Simulation summary

NaB3O5 [Pna2_1] by G0W0 from r²SCAN => one-shot GW band gap 9.76 eV
Bi(TeO3)I [P2_1/c] by G0W0 from r²SCAN => one-shot GW band gap 3.95 eV
Cs3TeF [Pm-3m] by G0W0 from r²SCAN => one-shot GW band gap 4.17 eV
LiZn6IO4F12 [Pmmm] by G0W0 from r²SCAN => one-shot GW band gap 3.69 eV
BiMgSbO6 [P4_2nm] by G0W0 from r²SCAN => one-shot GW band gap 2.17 eV
CsMgScS3 [Cmcm] by G0W0 from r²SCAN => one-shot GW band gap 4.13 eV
Ga7P7H3Cl3 [C2/m] by G0W0 from r²SCAN => one-shot GW band gap 2.88 eV
Cs2BeI4 [C2/m] by G0W0 from r²SCAN => one-shot GW band gap 5.85 eV
LiBa3LaTeO8 [Cmcm] by G0W0 from r²SCAN => one-shot GW band gap 4.91 eV
Tl3CaCdTa3O14 [C2/c] by G0W0 from r²SCAN => one-shot GW band gap 2.82 eV
BaSr3(O2)4 [Cmmm] by G0W0 from r²SCAN => one-shot GW band gap 5.51 eV
Na2(NH3)2Te [C2/m] by G0W0 from r²SCAN => one-shot GW band gap 3.99 eV
Sc2TeO6 [P321] by G0W0 from r²SCAN => one-shot GW band gap 5.78 eV
Ac2SiO4Te [Pbcm] by G0W0 from r²SCAN => one-shot GW band gap 4.20 eV
Sr4YBi2AlO12 [P-1], against: water by G0W0 from r²SCAN => one-shot GW band gap 3.52 eV
InGa3O6 [Cm] by G0W0 from r²SCAN => one-shot GW band gap 3.91 eV [experiment: (In0.25Ga0.75)2O3 (alloy): band gap 4.55 eV (PLD film)]
GeAs2O7 [C2] by G0W0 from r²SCAN => one-shot GW band gap 5.55 eV
CsLa2PS2 [P6_3/mmc] by G0W0 from r²SCAN => one-shot GW band gap 1.93 eV
Hf3SiO8 [P-43m] by G0W0 from r²SCAN => one-shot GW band gap 6.61 eV
VBO4 [I-4] by G0W0 from r²SCAN => one-shot GW band gap 5.33 eV
Li3BiMg2O6 [Fddd] by G0W0 from r²SCAN => one-shot GW band gap 4.76 eV
BeTe [F-43m] by G0W0 from r²SCAN => one-shot GW band gap 3.23 eV [experiment: band gap 2.8 eV]
BiVWO7 [P-1] by G0W0 from r²SCAN => one-shot GW band gap 3.27 eV
La2Te2O7 [Fd-3m] by G0W0 from r²SCAN => one-shot GW band gap 2.65 eV